Crystal, Space group, Case, Functional, Remark, Result, expt.
ReTe₂, #194, -, rVV10, -, volume 27.3 Å³/atom, -
As2AlN3, R3, -, r2SCAN meta-GGA, -, DOS within ~0.4 eV of E_F 0.279 states/eV per atom, -
ZnCaCl₄, -, atomically thin sheet, HSE06 hybrid DFT, -, electron affinity 3.04 eV, -
PbSi₅N₈, #82, -, PET-MAD-S 1.6 (machine-learned potential), without LO-TO splitting, ω_max(Γ) 1031 cm⁻¹, -
PbCaO₃, #140, -, WC, doubtful: the gap is so narrow that the bands may be inverted, CBM effective mass 0.16 m0, -
MnCo, #221, -, MACE-MPA-0 (machine-learned potential), -, ΔH_f -0.06 eV atom⁻¹, -
NbHfO₄, #141, "(100) biaxial strain, ε = -0.75%", PET-OMAD-S (machine-learned potential), -, total energy per atom referenced to zero strain 2.163 meV/atom; half-trace of the in-plane stress tensor (compression negative) -4.488 GPa, -
PbRbI₂Br, #123, under an applied pressure of 2 GPa, DFT (PBEsol), -, volume change -8.399 %, -
Mo₃Co, #71, -, SevenNet-l3i5 (machine-learned potential), not the ground state, volume 14.7 Å³/atom, -
Y2GaN3, Cm, -, PET-OMAD-S (machine-learned potential), -, volume 15.0 Å³/atom, -
Ge₅SiN₈, #82, -, DFT (PBEsol), -, CBM effective mass 0.25 m0, -
γ-InSe, R3m, "-3% uniaxial strain along [0001], other dimensions held", SevenNet-0+D3(BJ) (machine-learned potential), without LO-TO splitting, ω_max(Γ) 240 cm⁻¹, "unstrained InSe (γ (3R), R3m): highest zone-centre phonon 225 cm⁻¹ (single crystal, A1 nonpolar mode, Raman scattering)"
Al₃GaIn₂N₆, #8, "(001) biaxial strain, ε = -3.6%", DFT (PBE), -, length of lattice vector a 11.71 Å; b lattice parameter 3.155 Å; unit-cell parameter c 7.966 Å; ρ 5.402 g/cm^3; mean nearest-neighbour distance 1.926 Å; shortest Ga nearest-neighbour distance 1.950 Å, -
GeSiO₄, #65, -, HSE06@PBE, -, calculated energy band gap 4.63 eV, -
Fe₃Li₂TeO₈, #186, -, DFT (PBE), -, total magnetic moment per atom 0.94 μB per atom, -
ZnMg₅O₆, #157, "(101̄0) biaxial strain, ε = +3%", rigid-ion Morse (force field), -, volume 12.3 Å³/atom, -